compound, space group, method, result
scandium titanium tantalum nitride Sc2TiTaN4, P2/m, DFT (r2SCAN), "electron occupation of the 3d subshell per scandium atom 1.6; scandium 3d band centre (filled states only, Fermi level at zero) -4.34 eV; electron occupation of the 3d subshell per titanium atom 2.4; titanium 3d band centre (filled states only, Fermi level at zero) -3.74 eV; electron occupation of the 5d subshell per tantalum atom 3.1; tantalum 5d band centre (filled states only, Fermi level at zero) -4.83 eV"
V(PO4)F, P-1, r2SCAN+U, electron occupation of the 2p subshell per fluorine atom 5.5; F 2p-band center vs. VBM (occupied states) -4.63 eV
Hf3RhPd2Al3, P-62m, DFT (r2SCAN), "electron occupation of the 3p subshell per aluminum atom 2.4; aluminum 3p band centre (filled states only, Fermi level at zero) -2.96 eV"
TlBaVO4, Pnma, DFT (r2SCAN), electron occupation of the 6s subshell per thallium atom 1.9; Tl 6s-band center vs. VBM (occupied states) -2.81 eV; electron occupation of the 6p subshell per thallium atom 0.6; Tl 6p-band center vs. VBM (occupied states) -2.30 eV; electron occupation of the 5p subshell per barium atom 5.9; Ba 5p-band center vs. VBM (occupied states) -10.22 eV